Simulation summary

## PO2F (P212121)
r2SCAN+rVV10 results
rms displacement along one axis at 298 K (P): 0.102 Å
rms displacement along one axis at 298 K (O): 0.141 Å
rms displacement along one axis at 298 K (F): 0.139 Å

## Rb2CoCrS4 (Fddd)
r2SCAN+rVV10 shifted to the HSE06 gap results
computed onset above band gap: 0.02 eV
onset of direct absorption at 10 per μm: 1.02 eV
direct absorption at 589 nm: 2.8 per μm
efficiency of an ideal solar cell 0.5 μm thick by direct absorption: 30.3 %

## FeRh9Zn2 (P4/mmm)
r2SCAN+SOC results
magnetic anisotropy constant: 0.018 MJ/m³
magnetic anisotropy energy: 0.018 meV per magnetic atom

## NaSr2AmTi4O12 (P-42m)
r2SCAN results
computed band gap: 0.43 eV

## Na2BSO4F3 (P-1), T/K = 300
r2SCAN results
heat capacity weighted anharmonic linewidth percent of frequency: 5.2

## R-diniobium pentoxide, chromium substitutional on niobium (CrNb), growth conditions most conducive to defect formation
r2SCAN with HSE06 band edges results
formation energy with Fermi level at valence band top (charge +1): 0.47 eV
formation energy with Fermi level at valence band top (charge 0): 1.61 eV
formation energy with Fermi level at valence band top (charge -1): 3.90 eV
formation energy with Fermi level at valence band top (charge -2): 6.51 eV

## LaIrC2 (Cc)
r2SCAN results
field gradient Vzz (Ir): 55.8 ×10²¹ V/m²
field gradient's asymmetry (Ir): 0.21

## a-Al0.7Ge0.3O1.65/Ge
r2SCAN results
remark: a learned potential made the glass; this method failed its lab check
insulator density: 3.229 g/cm³
insulator's optical permittivity: 2.636

## θ-aluminum(III) oxide, vacancy–hafnium complex (VO–HfAl)
r2SCAN results
remark: at or just beyond a band edge in HSE06
transition level above valence band (-1/-3): 5.89 eV

## Sr2IrPd3Sn4 (P-4m2), 193Ir Mössbauer effect
r2SCAN results
quadrupole splitting (Ir): -0.58 mm/s
field gradient Vzz (Ir): -3.75 ×10²¹ V/m²
field gradient's asymmetry (Ir): 0.00

## bilayer with MoSe2 on top of BiClTe
r2SCAN+rVV10 with HSE06 band edges results
remark: this method failed a lab check: barrier for holes
hole barrier from the lower sheet into the upper: -0.256 eV

## Rb2W3O9(TeO3) (P31c)
r2SCAN results
switching barrier upper bound: 90.4 meV/atom
polar well depth upper bound: 90.4 meV/atom
ideal switching field upper bound: 25.2 MV/cm

## BaAg2SnSe4 (I222)
r2SCAN+rVV10 results
rms displacement along one axis at 0 K (Ag): 0.056 Å
rms displacement along one axis at 0 K (Ba): 0.044 Å
rms displacement along one axis at 0 K (Sn): 0.040 Å
rms displacement along one axis at 0 K (Se): 0.047 Å

## MgPdCuAu (Pmmm)
r2SCAN results
field gradient Vzz (Au): 16.4 ×10²¹ V/m²
field gradient's asymmetry (Au): 0.76
quadrupole coupling size (Au): 217 MHz
highest NQR line (Au): 118 MHz

## Ca2VO3(AsO4) (Cm), T/K = 300
r2SCAN results
lattice thermal conductivity (a): 4.5 W/(m K)
lattice thermal conductivity (b): 3.4 W/(m K)
lattice thermal conductivity (c): 3.8 W/(m K)

## CaZrIrO6 (P-31c), 193Ir Mössbauer effect
r2SCAN results
quadrupole splitting (Ir): 0.11 mm/s
field gradient Vzz (Ir): 0.72 ×10²¹ V/m²
field gradient's asymmetry (Ir): 0.26

## LiPu2N3 (Immm)
HSE06 results
computed least direct gap: 1.28 eV

## YNbFe10 (Pmmm)
r2SCAN+SOC results
orbital moments (spins along c, Y): -0.004 μB

## SrAuF4 (I4/mcm), 197Au Mössbauer effect
r2SCAN results
quadrupole splitting (Au): -0.26 mm/s
field gradient Vzz (Au): -2.41 ×10²¹ V/m²
field gradient's asymmetry (Au): 0.48

## V4Cr3Rh (P4/mmm)
r2SCAN+SOC results
magnetic anisotropy energy: -0.011 meV per magnetic atom

## hexagonal lanthanum sesquioxide (P-3m1), migration of the beryllium interstitial, doubly positive
HSE06 results
migration barrier (within the (0 0 1) plane): 0.73 eV

## Ca8Bi3Sb3 (C2)
r2SCAN+rVV10 results
rms displacement along one axis at 0 K (Ca): 0.056 Å
rms displacement along one axis at 0 K (Bi): 0.038 Å
rms displacement along one axis at 0 K (Sb): 0.042 Å

## Sc6Fe2Zn (Immm)
r2SCAN results
Curie temperature: 440 K

## NbCrIr2 (P4/mmm)
r2SCAN results
Curie Weiss temperature: -89 K
magnon bandwidth: 227 meV